With PBEsol, we obtain for the (10-10) surface of Mn2AlO6 (P-31m) (8.1 Å film) a density of states N(E) averaged over approximately E_F ± 0.2 eV of 0.325 states/eV per atom, a degree of spin polarisation around E_F of 95.01 % and a highest spin moment of any atom of 2.337 μ_B.

Calculations on a Cd-on-Bi substitution in ScTl2BiS4 (P2/m) (site fraction 1/4) with LDA (remark: doubtful: it includes the strain energy of another functional's geometry) yield a substitution energy E_sub of 0.17 eV.

Calculations on Pt5GaAs (P4/mmm) with r²SCAN yield a density of states N(E) averaged over approximately E_F ± 0.4 eV of 0.210 states/eV per atom.

With rVV10, we obtain for a 2D slab of BiInTe3 (P2_1/m) (layer number N = 1) an E_vac − E_CBM of 4.87 eV.

Calculations on Sc8AgGa2 (C2/m) with PBEsol yield a formation enthalpy of -0.27 eV per atom.

When Co2MnGa (Fm-3m) is measured, a = 5.77 Å (L21, 298 K). Calculations on Heusler Co2MnGa (Fm-3m) with r²SCAN yield a lattice constant a of 5.678 Å.

With optPBE-vdW, we obtain for Mg2Hg4S2Te3Se (P1) (remark: doubtful: it includes the strain energy of another functional's geometry) an alloy formation enthalpy from the Cm parent compounds MgHg2STe2 and MgHg2SSe2 of -3.522 meV atom⁻¹.

With PBEsol, we obtain for a neutral Fe vacancy (site 2 of 4) in Mo3RuFe8 (P3m1) (36-atom cell, from the pure elements) a defect formation energy of 2.13 eV.